Simulation summary

Compound; Symmetry; Theory; Remark; Energy of mixing from Ga3AlAs3Sb and Ga3InAs3Sb in the R3m structure [meV/atom]
Ga₆AlInAs₆Sb₂; No. 6; HSE; doubtful: it includes the strain energy of another functional's geometry; -2.010